Simulation summary

Q: What does r2SCAN meta-GGA give for ruthenium at the bismuth position ($\mathrm{Ru_{Bi}}$) in Aurivillius-phase strontium bismuth tantalate (Cmc2$_{1}$) (remark: this charge state isn't settled)?
A: The shortest Ru–O bond length, q = +3 is 1.65 angstrom and the displacement of Ru from the lattice site in charge state +3 is 0.61 angstrom.

Q: What does r2SCAN meta-GGA give for ruthenium at the zirconium position ($\mathrm{Ru_{Zr}}$) in PZT 50/50 (Pb$_{2}$ZrTiO$_{6}$) (R3m)?
A: The shortest Ru–O bond length, q = +1 is 1.91 angstrom, the displacement of Ru from the lattice site in charge state +1 is 0.14 angstrom, the shortest Ru–O bond length, q = 0 is 1.91 angstrom, the displacement of Ru from the lattice site in charge state 0 is 0.16 angstrom, the shortest Ru–O bond length, q = -1 is 2.00 angstrom and the displacement of Ru from the lattice site in charge state -1 is 0.16 angstrom.

Q: What does HSE06 hybrid DFT give for ruthenium at the titanium position ($\mathrm{Ru_{Ti}}$) in rhombohedral BTO (R3m)?
A: The shortest Ru–O bond length, q = +1 is 1.89 angstrom, the displacement of Ru from the lattice site in charge state +1 is 0.16 angstrom, the shortest Ru–O bond length, q = 0 is 1.88 angstrom, the displacement of Ru from the lattice site in charge state 0 is 0.16 angstrom, the shortest Ru–O bond length, q = -1 is 2.03 angstrom and the displacement of Ru from the lattice site in charge state -1 is 0.27 angstrom.